* SrMgZn2Ge2 (space group P-3m1): r²SCAN Fermi-level DOS projected onto Sr 4d orbitals (per eV per Sr atom) 0.15, Fermi-level DOS projected onto Zn 3d orbitals (per eV per Zn atom) 0.007, Fermi-level DOS projected onto Ge 4s orbitals (per eV per Ge atom) 0.020, Fermi-level DOS projected onto Ge 4p orbitals (per eV per Ge atom) 0.13
* Y5AgS4 (space group C2/m): r²SCAN Fermi-level DOS projected onto Ag 4d orbitals (per eV per Ag atom) 0.057, Fermi-level DOS projected onto Y 4d orbitals (per eV per Y atom) 0.74, Fermi-level DOS projected onto S 3p orbitals (per eV per S atom) 0.085
* Li2AuIn (space group F-43m): r²SCAN Fermi-level DOS projected onto Au 5d orbitals (per eV per Au atom) 0.087, Fermi-level DOS projected onto In 5s orbitals (per eV per In atom) 0.060, Fermi-level DOS projected onto In 5p orbitals (per eV per In atom) 0.76
* Rh2NbIn (space group I4/mmm): r²SCAN Fermi-level DOS projected onto Rh 4d orbitals (per eV per Rh atom) 0.46, Fermi-level DOS projected onto Nb 4d orbitals (per eV per Nb atom) 0.87, Fermi-level DOS projected onto In 5s orbitals (per eV per In atom) 0.003, Fermi-level DOS projected onto In 5p orbitals (per eV per In atom) 0.15